{"formula": "LuBi3O6", "sg": "I-42m", "case": "(001) surface", "xc": "r2SCAN", "surface energy per unit area [J/m^2]": 0.65}
{"formula": "Mg6As3P", "sg": "Ia-3", "xc": "HSE06", "computed electronic band gap [eV]": 2.01}
{"formula": "TaIr3Y4O14", "sg": "R-3m", "xc": "r2SCAN", "incompressibility [GPa]": 210}
{"formula": "YTa3O9", "sg": "Pmc21", "xc": "r2SCAN", "magnetization M [μB per atom]": 0.00}